Aurivillius-phase SrBi2Ta2O9 in Cmc21, Se on O's site, on the 8b site with 1 Ta neighbours at a mean 1.89 Å by DD-RSH-CAM → distance from the Se atom to its nearest neighbour, O (charge +6) 1.69 Å, displacement of the Se atom from the lattice site (charge +6) 1.35 Å, distance from the Se atom to its nearest neighbour, Ta (charge 0) 2.49 Å, displacement of the Se atom from the lattice site (charge 0) 0.75 Å
amorphous In-Ga-O with In:Ga = 1:5, Ga atom (bonded to 4 O; to 5 O without the defect; 2.13 Å from the defect) at an O vacancy holding two H (charge +2; as one H on metal and a hydroxyl; the missing O was bonded to 3 Ga; nearest metals Ga at 1.8 Å, Ga at 2.1 Å, Ga at 2.1 Å, Ga at 3.1 Å and Ga at 3.6 Å) by LAK on r2SCAN geometries (remark: such values missed their lab check; a learned potential made the glass) → quadrupole coupling C_Q of ⁷¹Ga 38.2 MHz
gaseous Te(OH)(OMe), name: hydroxo(methoxo)tellurium by G0W0@ωB97X-D3(BJ)//ωB97X-D3(BJ) (remark: not checked against measurements) → binding energy of occupied level 2 (counted from the highest, with levels of like energy grouped) 10.9 eV, binding energy of occupied level 3 (counted from the highest, with levels of like energy grouped) 11.3 eV, binding energy of occupied level 4 (counted from the highest, with levels of like energy grouped) 12.6 eV, binding energy of occupied level 5 (counted from the highest, with levels of like energy grouped) 13.1 eV, binding energy of occupied level 6 (counted from the highest, with levels of like energy grouped) 14.8 eV, binding energy of occupied level 7 (counted from the highest, with levels of like energy grouped) 15.6 eV
zircon-type hafnium orthosilicate, vacancy-P pair (Va(Si)–P(Si)), charge 0, spin 1/2, about C1 symmetry, nucleus: O with 2 Hf at 1.94 to 1.97 Å, 2.5 Å from the atom with the most spin by DD-PBE0 on HSE06 geometries (remark: the sign means little, as η is near 1) → quadrupole coupling eQVzz/h of ¹⁷O -0.79 MHz